Relaxed structures from a DFT study of interstitial Ti at the Lomer edge dislocation in Ge (Fd-3m)

They can include metastable forms and reference structures, such as a clean host or a free molecule. Learned potentials proposed many of the starting structures, and made any amorphous part.

The defect in the dipole's cell (Ge560Ti, charge +1, net moment 3 μB), relaxed in r2SCAN:
561
Lattice="19.962 -20.1924 -2.0262 19.9653 20.1924 1.9898 0 0 16.0607" pbc="T T T"
Ge 20.047 -18.032 -0.017
Ge 22.151 -16.59 -0.02
Ge 18.169 -16.547 -0.017
Ge 20.481 -12.272 -0.017
Ge 24.488 -12.277 -0.02
Ge 16.582 -12.21 -0.014
Ge 12.655 -12.085 -0.011
Ge 26.555 -10.855 -0.016
Ge 10.643 -10.761 -0.009
Ge 14.658 -10.763 -0.013
Ge 18.554 -10.792 -0.015
Ge 22.49 -10.823 -0.019
Ge 8.646 -6.772 -0.007
Ge 12.64 -6.771 -0.011
Ge 16.515 -6.608 -0.013
Ge 20.387 -6.491 -0.018
Ge 24.418 -6.45 -0.019
Ge 28.549 -6.281 -0.007
Ge 32.668 -6.281 -0.007
Ge 10.642 -5.474 -0.009
Ge 6.783 -5.264 -0.007
Ge 14.504 -5.264 -0.011
Ge 18.349 -5.056 -0.016
Ge 22.326 -5.032 -0.018
Ge 26.384 -4.946 -0.015
Ge 34.832 -4.946 -0.021
Ge 30.607 -4.764 -0.02
Ge 9.398 -1.311 -0.009
Ge 11.89 -1.311 -0.009
Ge 5.636 -0.822 -0.003
Ge 15.651 -0.821 -0.015
Ge 1.605 -0.745 -0.001
Ge 19.684 -0.745 -0.016
Ge 23.719 -0.685 -0.016
Ge 37.498 -0.684 -0.032
Ge 27.827 -0.546 -0.021
Ge 33.391 -0.545 -0.028
Ge 19.686 -19.44 1.99
Ge 22.329 -15.157 1.989
Ge 18.35 -15.131 1.991
Ge 20.389 -13.698 1.989
Ge 24.419 -13.741 1.987
Ge 16.514 -13.58 1.994
Ge 10.643 -9.426 1.998
Ge 14.658 -9.423 1.995
Ge 18.554 -9.398 1.993
Ge 22.492 -9.369 1.987
Ge 26.562 -9.342 1.985
Ge 30.607 -9.316 1.995
Ge 8.631 -8.102 2
Ge 12.654 -8.101 1.996
Ge 16.583 -7.978 1.994
Ge 20.482 -7.918 1.99
Ge 24.492 -7.919 1.987
Ge 28.571 -7.82 1.987
Ge 10.643 -4.173 1.998
Ge 6.871 -3.903 2
Ge 14.418 -3.904 1.996
Ge 18.168 -3.639 1.991
Ge 22.148 -3.597 1.989
Ge 26.258 -3.482 1.988
Ge 34.959 -3.481 1.982
Ge 30.608 -3.225 1.985
Ge 8.872 -2.598 1.999
Ge 12.415 -2.6 1.998
Ge 5.193 -2.219 2.004
Ge 16.094 -2.218 1.993
Ge 20.043 -2.153 1.991
Ge 24.059 -2.104 1.989
Ge 37.155 -2.102 1.974
Ge 28.232 -1.963 1.985
Ge 32.983 -1.962 1.978
Ge 8.272 1.969 2.002
Ge 13.016 1.969 1.995
Ge 4.102 2.112 2.006
Ge 17.187 2.112 1.992
Ge 21.204 2.16 1.988
Ge 25.155 2.224 1.986
Ge 36.061 2.226 1.975
Ge 28.836 2.606 1.981
Ge 32.38 2.605 1.981
Ge 10.643 3.235 2
Ge 6.3 3.493 2.003
Ge 14.987 3.492 1.997
Ge 19.099 3.603 1.992
Ge 23.081 3.644 1.988
Ge 26.832 3.909 1.982
Ge 34.382 3.909 1.978
Ge 30.608 4.179 1.98
Ge 8.598 7.81 2.003
Ge 12.692 7.81 2.001
Ge 16.764 7.914 1.998
Ge 20.771 7.921 1.99
Ge 24.669 7.983 1.985
Ge 28.597 8.106 1.982
Ge 14.696 9.337 2.006
Ge 18.761 9.369 1.995
Ge 22.698 9.402 1.987
Ge 26.593 9.428 1.984
Ge 24.738 13.585 1.985
Ge 16.836 13.743 1.999
Ge 20.865 13.702 1.991
Ge 22.902 15.136 1.988
Ge 18.925 15.162 1.992
Ge 10.644 9.287 2.064
Ge 20.046 -18.033 3.997
Ge 22.149 -16.591 3.994
Ge 18.168 -16.548 3.998
Ge 20.483 -12.271 3.997
Ge 24.493 -12.272 3.992
Ge 16.582 -12.21 4.002
Ge 12.655 -12.085 4.004
Ge 10.643 -10.761 4.006
Ge 14.658 -10.762 4.002
Ge 18.554 -10.792 4
Ge 22.492 -10.821 3.994
Ge 26.563 -10.849 3.99
Ge 8.646 -6.772 4.008
Ge 12.64 -6.771 4.004
Ge 16.515 -6.608 4.002
Ge 20.388 -6.491 3.996
Ge 24.421 -6.449 3.992
Ge 28.551 -6.294 3.989
Ge 32.665 -6.294 3.987
Ge 10.642 -5.473 4.006
Ge 6.783 -5.264 4.008
Ge 14.504 -5.264 4.004
Ge 18.35 -5.056 3.998
Ge 22.328 -5.032 3.995
Ge 26.39 -4.949 3.991
Ge 34.825 -4.949 3.984
Ge 30.607 -4.768 3.988
Ge 9.398 -1.311 4.006
Ge 11.889 -1.312 4.005
Ge 5.635 -0.822 4.012
Ge 15.651 -0.821 4
Ge 1.605 -0.745 4.013
Ge 19.683 -0.746 3.998
Ge 23.719 -0.686 3.995
Ge 37.497 -0.684 3.98
Ge 27.827 -0.546 3.992
Ge 33.39 -0.546 3.984
Ge 7.863 0.553 4.01
Ge 13.423 0.554 4.003
Ge 3.76 0.693 4.013
Ge 17.527 0.694 3.999
Ge 21.564 0.752 3.995
Ge 25.598 0.827 3.993
Ge 35.619 0.829 3.982
Ge 29.362 1.318 3.988
Ge 31.853 1.317 3.987
Ge 10.645 4.77 4.008
Ge 6.428 4.953 4.012
Ge 14.861 4.953 4.005
Ge 18.924 5.035 4
Ge 22.901 5.061 3.995
Ge 26.747 5.27 3.99
Ge 34.469 5.27 3.986
Ge 30.609 5.48 3.988
Ge 8.588 6.297 4.015
Ge 12.699 6.297 4.012
Ge 16.832 6.45 4.005
Ge 20.862 6.494 3.998
Ge 24.736 6.613 3.992
Ge 28.611 6.776 3.99
Ge 32.605 6.778 3.986
Ge 18.761 10.823 4.001
Ge 22.698 10.796 3.994
Ge 26.593 10.768 3.992
Ge 14.691 10.85 4.006
Ge 24.669 12.215 3.992
Ge 16.759 12.274 4.004
Ge 20.769 12.275 3.997
Ge 12.68 12.372 4.011
Ge 19.104 16.596 4
Ge 23.085 16.553 3.996
Ge 21.209 18.039 3.996
Ge 19.686 -19.439 6.005
Ge 22.328 -15.158 6.002
Ge 18.35 -15.131 6.006
Ge 20.389 -13.698 6.003
Ge 24.418 -13.742 5.997
Ge 16.514 -13.58 6.009
Ge 10.643 -9.426 6.013
Ge 14.658 -9.423 6.01
Ge 18.554 -9.398 6.007
Ge 22.492 -9.369 6.001
Ge 26.562 -9.342 5.995
Ge 30.607 -9.316 5.981
Ge 8.631 -8.102 6.015
Ge 12.654 -8.101 6.011
Ge 16.582 -7.978 6.009
Ge 20.482 -7.918 6.004
Ge 24.492 -7.918 5.997
Ge 28.571 -7.82 5.991
Ge 10.643 -4.173 6.014
Ge 6.871 -3.903 6.015
Ge 14.418 -3.904 6.011
Ge 18.167 -3.639 6.005
Ge 22.148 -3.597 6.001
Ge 26.257 -3.481 5.993
Ge 34.958 -3.482 5.987
Ge 30.608 -3.225 5.99
Ge 8.872 -2.598 6.014
Ge 12.415 -2.599 6.013
Ge 5.193 -2.219 6.019
Ge 16.094 -2.218 6.008
Ge 20.043 -2.153 6.005
Ge 24.059 -2.103 6.001
Ge 37.155 -2.103 5.986
Ge 28.232 -1.963 5.998
Ge 32.983 -1.962 5.99
Ge 8.272 1.969 6.017
Ge 13.016 1.968 6.01
Ge 4.101 2.11 6.021
Ge 17.188 2.111 6.006
Ge 21.206 2.158 6.003
Ge 25.156 2.224 6
Ge 36.06 2.226 5.989
Ge 28.836 2.606 5.995
Ge 32.38 2.604 5.995
Ge 10.643 3.233 6.014
Ge 6.298 3.49 6.017
Ge 14.989 3.49 6.011
Ge 19.101 3.601 6.006
Ge 23.082 3.644 6.003
Ge 26.833 3.909 5.997
Ge 34.381 3.909 5.993
Ge 30.608 4.179 5.995
Ge 8.615 7.827 6.016
Ge 12.675 7.827 6.013
Ge 16.758 7.92 6.01
Ge 20.769 7.922 6.004
Ge 24.669 7.983 6
Ge 28.597 8.106 5.998
Ge 10.644 9.332 6.014
Ge 14.687 9.343 6.012
Ge 18.758 9.371 6.008
Ge 22.697 9.402 6.001
Ge 26.592 9.428 5.999
Ge 24.738 13.585 6
Ge 16.833 13.744 6.01
Ge 20.864 13.702 6.005
Ge 22.902 15.136 6.003
Ge 18.924 15.161 6.006
Ge 20.046 -18.033 8.013
Ge 22.15 -16.59 8.009
Ge 18.169 -16.547 8.013
Ge 20.481 -12.272 8.011
Ge 24.488 -12.277 8.004
Ge 16.581 -12.21 8.017
Ge 12.655 -12.085 8.019
Ge 26.554 -10.855 7.996
Ge 10.643 -10.761 8.021
Ge 14.658 -10.762 8.017
Ge 18.553 -10.792 8.015
Ge 22.489 -10.822 8.006
Ge 8.646 -6.772 8.023
Ge 12.64 -6.771 8.019
Ge 16.514 -6.608 8.017
Ge 20.387 -6.491 8.011
Ge 24.417 -6.449 8.003
Ge 28.548 -6.281 7.984
Ge 32.667 -6.281 7.982
Ge 10.642 -5.473 8.021
Ge 6.783 -5.264 8.023
Ge 14.503 -5.264 8.019
Ge 18.349 -5.056 8.013
Ge 22.326 -5.032 8.009
Ge 26.383 -4.945 7.995
Ge 34.831 -4.946 7.99
Ge 30.607 -4.764 7.995
Ge 9.398 -1.311 8.021
Ge 11.889 -1.312 8.021
Ge 5.636 -0.822 8.027
Ge 15.651 -0.821 8.015
Ge 1.605 -0.745 8.029
Ge 19.683 -0.745 8.013
Ge 23.719 -0.686 8.008
Ge 37.498 -0.684 7.992
Ge 27.826 -0.546 8.004
Ge 33.39 -0.545 7.996
Ge 7.864 0.554 8.025
Ge 13.423 0.554 8.018
Ge 3.76 0.693 8.029
Ge 17.527 0.694 8.014
Ge 21.564 0.752 8.01
Ge 25.597 0.828 8.008
Ge 35.62 0.829 7.997
Ge 29.362 1.318 8.003
Ge 31.854 1.318 8.002
Ge 10.644 4.77 8.021
Ge 6.428 4.953 8.023
Ge 14.861 4.953 8.016
Ge 18.923 5.035 8.012
Ge 22.901 5.06 8.01
Ge 26.747 5.27 8.005
Ge 34.468 5.269 8.001
Ge 30.609 5.479 8.003
Ge 8.588 6.298 8.016
Ge 12.699 6.297 8.014
Ge 16.831 6.45 8.014
Ge 20.862 6.494 8.012
Ge 24.736 6.613 8.007
Ge 28.611 6.776 8.005
Ge 32.605 6.778 8.001
Ge 18.761 10.823 8.015
Ge 22.698 10.796 8.009
Ge 26.593 10.768 8.007
Ge 14.691 10.851 8.017
Ge 24.669 12.215 8.007
Ge 16.759 12.274 8.015
Ge 20.769 12.275 8.011
Ge 12.68 12.372 8.015
Ge 19.105 16.596 8.013
Ge 23.085 16.553 8.011
Ge 21.209 18.04 8.011
Ge 30.607 -9.378 9.922
Ge 19.686 -19.439 10.021
Ge 22.328 -15.158 10.018
Ge 18.351 -15.131 10.021
Ge 20.389 -13.698 10.019
Ge 24.419 -13.741 10.013
Ge 16.514 -13.58 10.024
Ge 10.643 -9.426 10.029
Ge 14.658 -9.424 10.025
Ge 18.553 -9.398 10.022
Ge 22.487 -9.372 10.014
Ge 26.542 -9.362 10.008
Ge 8.631 -8.102 10.03
Ge 12.654 -8.101 10.027
Ge 16.582 -7.978 10.024
Ge 20.479 -7.918 10.019
Ge 24.486 -7.92 10.007
Ge 28.526 -7.825 9.958
Ge 10.643 -4.173 10.029
Ge 6.871 -3.903 10.031
Ge 14.418 -3.904 10.027
Ge 18.167 -3.639 10.021
Ge 22.147 -3.598 10.016
Ge 26.258 -3.475 9.995
Ge 34.959 -3.474 9.989
Ge 30.609 -3.227 9.996
Ge 8.872 -2.598 10.029
Ge 12.415 -2.599 10.028
Ge 5.193 -2.218 10.034
Ge 16.094 -2.218 10.023
Ge 20.042 -2.152 10.02
Ge 24.055 -2.101 10.015
Ge 37.16 -2.099 10.001
Ge 28.233 -1.959 10.013
Ge 32.983 -1.958 10.006
Ge 8.272 1.969 10.032
Ge 13.016 1.969 10.025
Ge 4.102 2.112 10.036
Ge 17.187 2.112 10.021
Ge 21.205 2.159 10.018
Ge 25.156 2.224 10.015
Ge 36.061 2.226 10.004
Ge 28.836 2.605 10.01
Ge 32.38 2.603 10.01
Ge 10.643 3.235 10.029
Ge 6.3 3.493 10.031
Ge 14.987 3.492 10.025
Ge 19.1 3.603 10.021
Ge 23.082 3.644 10.018
Ge 26.833 3.909 10.013
Ge 34.381 3.909 10.008
Ge 30.608 4.178 10.011
Ge 8.598 7.811 10.028
Ge 12.692 7.81 10.025
Ge 16.764 7.915 10.022
Ge 20.771 7.92 10.019
Ge 24.669 7.983 10.015
Ge 28.597 8.106 10.013
Ge 10.644 9.288 9.964
Ge 14.696 9.338 10.017
Ge 18.761 9.369 10.02
Ge 22.697 9.402 10.016
Ge 26.593 9.428 10.014
Ge 24.738 13.585 10.014
Ge 16.836 13.743 10.02
Ge 20.864 13.702 10.019
Ge 22.902 15.136 10.017
Ge 18.926 15.162 10.02
Ge 20.046 -18.033 12.028
Ge 22.15 -16.59 12.025
Ge 18.169 -16.547 12.028
Ge 20.482 -12.272 12.027
Ge 24.489 -12.276 12.022
Ge 16.582 -12.21 12.032
Ge 12.655 -12.085 12.034
Ge 26.557 -10.854 12.021
Ge 10.643 -10.761 12.036
Ge 14.658 -10.762 12.032
Ge 18.554 -10.792 12.03
Ge 22.491 -10.821 12.024
Ti 30.607 -7.823 12.02
Ge 8.647 -6.772 12.038
Ge 12.64 -6.771 12.034
Ge 16.513 -6.608 12.032
Ge 20.384 -6.492 12.027
Ge 24.402 -6.466 12.022
Ge 28.472 -6.268 12.019
Ge 32.743 -6.269 12.017
Ge 10.642 -5.473 12.036
Ge 6.784 -5.264 12.038
Ge 14.503 -5.264 12.034
Ge 18.347 -5.055 12.029
Ge 22.32 -5.03 12.025
Ge 26.327 -4.915 12.022
Ge 34.888 -4.915 12.014
Ge 30.608 -4.737 12.018
Ge 9.398 -1.311 12.037
Ge 11.89 -1.311 12.036
Ge 5.635 -0.822 12.042
Ge 15.651 -0.821 12.031
Ge 1.605 -0.745 12.044
Ge 19.684 -0.746 12.029
Ge 23.721 -0.686 12.025
Ge 37.496 -0.685 12.011
Ge 27.827 -0.546 12.022
Ge 33.391 -0.545 12.015
Ge 7.864 0.554 12.04
Ge 13.423 0.554 12.033
Ge 3.76 0.694 12.043
Ge 17.527 0.695 12.029
Ge 21.564 0.753 12.025
Ge 25.597 0.828 12.024
Ge 35.62 0.83 12.012
Ge 29.362 1.318 12.018
Ge 31.854 1.317 12.018
Ge 10.645 4.77 12.037
Ge 6.429 4.954 12.04
Ge 14.861 4.953 12.034
Ge 18.923 5.036 12.029
Ge 22.901 5.061 12.025
Ge 26.747 5.269 12.02
Ge 34.468 5.269 12.016
Ge 30.609 5.479 12.018
Ge 8.59 6.299 12.039
Ge 12.698 6.298 12.036
Ge 16.831 6.451 12.031
Ge 20.862 6.495 12.027
Ge 24.736 6.613 12.022
Ge 28.611 6.776 12.02
Ge 32.605 6.778 12.016
Ge 14.71 10.831 12.03
Ge 18.765 10.819 12.029
Ge 22.699 10.795 12.024
Ge 26.593 10.767 12.022
Ge 24.67 12.215 12.022
Ge 16.766 12.272 12.025
Ge 20.771 12.275 12.026
Ge 12.725 12.366 11.983
Ge 19.106 16.595 12.028
Ge 23.086 16.553 12.026
Ge 21.209 18.04 12.026
Ge 19.687 -19.439 14.037
Ge 22.328 -15.157 14.033
Ge 18.351 -15.131 14.037
Ge 20.389 -13.698 14.034
Ge 24.419 -13.741 14.031
Ge 16.514 -13.58 14.04
Ge 10.643 -9.426 14.044
Ge 14.658 -9.424 14.04
Ge 18.553 -9.398 14.038
Ge 22.487 -9.372 14.034
Ge 26.543 -9.362 14.033
Ge 8.631 -8.102 14.046
Ge 12.654 -8.101 14.042
Ge 16.582 -7.978 14.04
Ge 20.48 -7.918 14.036
Ge 24.486 -7.92 14.037
Ge 10.643 -4.173 14.044
Ge 6.871 -3.903 14.046
Ge 14.418 -3.904 14.042
Ge 18.167 -3.639 14.037
Ge 22.147 -3.6 14.034
Ge 26.257 -3.474 14.046
Ge 34.959 -3.475 14.04
Ge 30.609 -3.227 14.04
Ge 8.872 -2.597 14.044
Ge 12.415 -2.599 14.044
Ge 5.193 -2.218 14.05
Ge 16.093 -2.217 14.039
Ge 20.043 -2.153 14.036
Ge 24.053 -2.1 14.035
Ge 37.16 -2.099 14.021
Ge 28.233 -1.959 14.031
Ge 32.983 -1.958 14.023
Ge 8.271 1.969 14.048
Ge 13.017 1.969 14.041
Ge 17.188 2.111 14.037
Ge 21.206 2.159 14.034
Ge 25.156 2.224 14.032
Ge 36.06 2.226 14.021
Ge 28.836 2.605 14.027
Ge 32.38 2.603 14.026
Ge 10.643 3.234 14.044
Ge 6.298 3.492 14.047
Ge 14.989 3.491 14.041
Ge 19.101 3.602 14.037
Ge 23.082 3.645 14.034
Ge 26.833 3.909 14.028
Ge 34.381 3.909 14.024
Ge 30.608 4.178 14.026
Ge 8.604 7.822 14.046
Ge 12.687 7.822 14.043
Ge 16.763 7.916 14.04
Ge 20.77 7.921 14.035
Ge 24.669 7.983 14.03
Ge 28.597 8.106 14.028
Ge 10.645 9.299 14.044
Ge 14.694 9.338 14.042
Ge 18.76 9.371 14.038
Ge 22.697 9.402 14.032
Ge 26.593 9.428 14.029
Ge 24.739 13.584 14.03
Ge 16.852 13.726 14.04
Ge 20.868 13.7 14.035
Ge 22.904 15.137 14.033
Ge 18.931 15.163 14.037
Ge 30.609 -9.379 14.115
Ge 28.528 -7.827 14.08
Ge 4.101 2.111 14.051
Ge 13.423 0.554 16.048
Ge 17.527 0.695 16.045
Ge 21.564 0.753 16.042
Ge 25.597 0.828 16.039
Ge 35.62 0.829 16.028
Ge 29.362 1.318 16.035
Ge 31.854 1.318 16.034
Ge 14.861 4.953 16.048
Ge 18.923 5.035 16.044
Ge 22.901 5.061 16.041
Ge 26.747 5.269 16.036
Ge 34.468 5.27 16.031
Ge 30.609 5.479 16.033
Ge 16.831 6.45 16.049
Ge 20.862 6.495 16.043
Ge 24.736 6.613 16.037
Ge 28.611 6.776 16.035
Ge 32.605 6.778 16.031
Ge 18.766 10.82 16.048
Ge 22.699 10.795 16.04
Ge 26.594 10.767 16.037
Ge 24.67 12.215 16.038
Ge 20.771 12.275 16.043
Ge 19.106 16.595 16.046
Ge 23.086 16.553 16.042
Ge 21.21 18.04 16.042
Ge 7.864 0.554 16.055
Ge 3.76 0.694 16.059
Ge 10.645 4.77 16.052
Ge 6.428 4.953 16.055
Ge 8.59 6.299 16.053
Ge 12.698 6.298 16.05
Ge 14.712 10.83 16.054
Ge 16.766 12.272 16.055
Ge 12.728 12.367 16.106
